Simulation summary

1. Ti3Ni4Al2 (P-3m1): DFT-r2SCAN V/N 12.9 Å3/atom
2. Sr2I3Br (C2/m): r2SCAN+rVV10 V/N 41.5 Å3/atom